DFT results

When Ni₃PdS₄ (P4̄3m) is calculated with SOGGA, the E_f is -0.23 eV per atom. When NiCo₅ZrGe₆ (Cmm2) (+1% biaxial strain parallel to (010)) is calculated with MACE-MPA-0 (machine-learned potential), the average volume per atom is 13.6 Å³/atom. We ran PBEsol+D3(BJ) on K₄Cs₂I₅Br (Amm2) (shear strain of +5.4% between the [001] and [010] directions) and found that its me* is 0.36 m0. We ran hybrid DFT (HSE06) on GaPt₆Ge (I4̄2m) (-0.8% biaxial strain parallel to (001)) and found that its calculated electronic band gap is 0.00 eV.